Computed values

Formula & Symmetry & System & Method & Remark & Result \\
\hline
H at the Σ11 (113)[1-10] symmetric tilt grain boundary in fcc Rh & - & one solute atom per 0.84 nm² & RPBE & the same calculation in r2SCAN missed its lab check & solute binding energy at the most stable site relative to an interstitial site in bulk Rh, negative if bound -0.15 eV \\
gas-phase dissociation InMe2(SMe) → InMe(SMe) + CH3 & - & - & CCSD(T)//ωB97X-D3(BJ) & not checked against measurements & bond dissociation energy D_0 2.68 eV \\
bixbyite In$_2$O$_3$ & Ia$\bar{3}$ & Sn atom occupying an In lattice site, S6-symmetric In site, charge +1, no free-carrier scattering, 1e20 defects/cm³ & r²SCAN + T-matrix and Boltzmann transport & this method missed its lab check on dopants that give free carriers; the defect's scattering is probably a little low & κ$_L$ (300 K, defect IFC perturbation only) 13.2 W m⁻¹ K⁻¹ \\
bare a-InGaZnO$_4$ & - & S atom (bonded to 2 H, and to Ga of the surface; donating an H bond to O) of intact adsorbed H2S, coverage 0.86 per nm² & r²SCAN+rVV10 & one small patch, and a learned potential made the glass; at best metastable, as a reacted form is lower & shortest S–H bond length 1.35 Å; maximum bond distance r$_{max}$(S–H) 1.37 Å; d(S–Ga_surf) 2.60 Å; r(H···O) as hydrogen-bond donor 1.87 Å; height along the surface normal, measured from the adsorbate-free slab's topmost heavy atom -0.2 Å \\
reaction Al(iPr-amd)(CH3)* → Al(iPr-amd)* + CH3* on Al-terminated θ-CuAl2(001) & - & iPr-amd: N,N'-diisopropylacetamidinate & harmonic transition-state theory on optB88-vdW//rev-vdW-DF2 & the same calculation in rev-vdW-DF2 missed its lab check on barriers & log10 k$_{fwd}$ (s⁻¹) at 200 °C 6.5; log10 k$_{fwd}$ (s⁻¹) at 300 °C 7.9; log10 k$_{fwd}$ (s⁻¹) at 400 °C 8.9; log10 of the site-normalized backward rate constant in s⁻¹ at unit coverages, 300 °C 8.7 \\
bare W(110) & - & Cl atom (in AlCl; bonded to Al) of reacted AlCl3 (split into AlCl (on W) and 2 × Cl (on W)), coverage 0.88 per nm² & RPBE ΔSCF on r²SCAN+rVV10 geometries & its lab check passed, but had no case like this; other products may be lower; a charge-transfer final state, so the main line may lie higher & E$_B$(Cl 2p3/2) (E$_F$ = 0, calibrated to one experimental line) 198.77 eV \\
the reaction Ta(CH3)Cl* → TaCl* + CH3* on Si-terminated TaSi2(10-12) & - & - & rev-vdW-DF2 & - & breaking Ta-C bond distance at the TS 3.59 Å; abs(ν$_{imag}$) at the TS, rigid slab 71 cm⁻¹; Q$_{ads}$^TS (Bader, net) 0.12 e; zero-point vibrational energy correction to the forward reaction barrier -0.02 eV \\
amorphous In-Zn oxide (In:Zn = 1:3) & - & In atom (bonded to 5 O at 2.09 to 2.32 Å), defect-free, quenched sample 2 & HSE06 on r²SCAN geometries & such values missed their lab check, which had only other elements; a learned potential made the glass & nuclear quadrupole interaction constant C_Q(¹¹⁵In) -240 MHz \\
Si-I & - & substitutional Y, charge -1, Y relaxed off the site, no free-carrier scattering, 1e20 defects/cm³ & HSE06 (partly with r²SCAN force constants) + T-matrix and Boltzmann transport & the same calculation in r2SCAN missed its lab check on dopants that give free carriers; from a small supercell, whose images affect the defect strongly; rough, as an atom is too loosely held to be harmonic & phonon thermal conductivity at 300 K with the defect's mass mismatch but unchanged force constants 96.1 W m⁻¹ K⁻¹; κ$_L$ (300 K, defect IFC perturbation only) 51.5 W m⁻¹ K⁻¹ \\
gas-phase reaction In(NiPr2)3 → In(NHiPr)(NiPr2)2 + propene & - & - & ωB97M(2)//PBE0-D3(BJ) & not checked against measurements & ΔH_298K for the reaction 58.7 kJ mol⁻¹ \\
gaseous AsOF2 & - & name: difluorooxoarsenic & ωB97X-D3(BJ) & - & arsenic–oxygen distance 1.653 Å; center–ligand internuclear distance R(As–F) 1.718 Å; θ(F–As–F) 96 °; θ(F–As–O) 109 ° \\
clean (0001) face of Al$_2$O$_3$ in the alpha phase & - & W atom (bonded to 6 C) of intact adsorbed W(CO)6, coverage 0.73 per nm² & r²SCAN+rVV10 & - & shortest W–C bond length 2.02 Å; maximum bond distance r$_{max}$(W–C) 2.07 Å; height along the surface normal, measured from the adsorbate-free slab's topmost heavy atom 4.1 Å \\
P21/c monoclinic Hf$_{0.5}$Zr$_{0.5}$O$_2$ with 3.12% Al and 3.12% Y cation-site substitution and 1.56% compensating O-site vacancies & - & stress-free, one quasi-random Hf15Zr15AlYO63 cell & DFT (LDA) & not checked against measurements & pseudocubic short-axis length 5.078 Å; pseudocubic lattice parameter b$_{pc}$, with a$_{pc}$ ≤ b$_{pc}$ ≤ c$_{pc}$ 5.151 Å; pseudocubic long-axis length 5.221 Å \\
gas-phase reaction MoO2Br2 → MoO2Br + Br & - & - & a collision-limit estimate on r²SCAN-D4//PBE0-D3(BJ) with Lindemann falloff & not checked against measurements & log k upper limit (base 10, k in s⁻¹) at 300 °C and 100 Pa N$_2$ -17.5 \\
TiN & Fm-3m & O trapped at a vacancy of N & RPBE on rescaled r²SCAN geometries & not checked against measurements & log10 of the vacancy concentration per host atom required to trap 50% of the O at 100 °C -83.3; log10 of the vacancy concentration per host atom required to trap 50% of the O at 400 °C -46.5; log10 of the vacancy concentration per host atom required to trap 50% of the O at 800 °C -29.4 \\
an isolated pair of neutral P and K atoms & - & lowest electronic state found, spin-unrestricted & scalar-relativistic r²SCAN & - & mean-square total spin ⟨S²⟩ at a distance of 1.6 Å 0.00; mean-square total spin ⟨S²⟩ at a distance of 1.8 Å 0.00; mean-square total spin ⟨S²⟩ at a distance of 2 Å 0.00; mean-square total spin ⟨S²⟩ at a distance of 2.2 Å 2.01; mean-square total spin ⟨S²⟩ at a distance of 2.4 Å 2.01; mean-square total spin ⟨S²⟩ at a distance of 2.6 Å 2.01 \\
gaseous Hf(NMe2)3(OEt)⁺ & - & doublet, cation of: tris(dimethylamido)(ethoxo)hafnium & ωB97X-D3(BJ) & - & highest sum of Hirshfeld atomic spin populations over one dimethylamido ligand 0.92; Hirshfeld spin population of the ethoxide ligand 0.00 \\
gas-phase ion-pair formation e⁻ + CH2SiMe3 → CH3Si(CH)(CH3)2⁺ (rearranged) + H⁻ + e⁻ & - & parent molecule: trimethylsilylmethyl radical & r²SCAN-D4//ωB97X-D3(BJ) & not checked against measurements & 0 K thermochemical threshold energy 9.40 eV \\
amorphous SiO2 with 4.1 OH per nm² & - & reaction O-H* + O-SiH2I* → (O)2SiH2* + HI (later ligand exchange; following O-H* + SiH2I2 → O-SiH2I* + HI; the grafted Si is bonded to one O of the surface), 1.45 nm² cell & ωB97M-V//r²SCAN+rVV10 & r2SCAN+rVV10 missed its lab check on barriers; one patch of a glass that a learned potential made & reaction barrier 0.82 eV; E$_a$,rev (from adsorbed products) 0.93 eV \\
SiHCl(ads) → SiH(ads) + Cl(ads) on the Mo(110) surface & - & - & harmonic transition-state theory on rev-vdW-DF2 & this method missed its lab check on barriers; the barrier may be far too high, as the path may not begin at the reactant's lowest pose & log10 k$_{fwd}$ (s⁻¹) at 200 °C 8.2; log10 k$_{fwd}$ (s⁻¹) at 300 °C 8.8; log10 k$_{fwd}$ (s⁻¹) at 400 °C 9.3; log10 of the site-normalized backward rate constant in s⁻¹ at unit coverages, 300 °C 1.2 \\
Cu segregated to the Σ11 (113)[1$\bar{1}$0] symmetric tilt GB in face-centred cubic Ir & - & 1.17 solute atoms per nm² & DFT-r2SCAN & this method missed its lab check & minimum segregation energy over all sites, relative to the most stable bulk Ir site (negative if bound) -0.23 eV \\
RhSi & Pnma & r2SCAN structure, axes b < a < c & DFT-HSE06 & - & G/A (ballistic) across (001) 0.231 ×10¹⁵ S/m²; G/A (ballistic) across (100) 0.103 ×10¹⁵ S/m²; G/A (ballistic) across (010) 0.312 ×10¹⁵ S/m²; G/A (ballistic) across (110) 0.276 ×10¹⁵ S/m²; G/A (ballistic) across (101) 0.169 ×10¹⁵ S/m²; G/A (ballistic) across (011) 0.300 ×10¹⁵ S/m² \\
reaction Mo(C$_2$H$_4$)(CO)⁺(g) → Mo(CO)(g) + C$_2$H$_4$⁺(g) & - & - & ωB97M-V//ωB97X-D3(BJ) & not checked against measurements; a ground state's spin is unsure & dissociation energy D_0 5.50 eV \\
2H-WS$_2$ & P6$_3$/mmc & Be atom occupying a W lattice site & r²SCAN+rVV10 with HSE06 band edges & - & highest stable charge state 0.00 e \\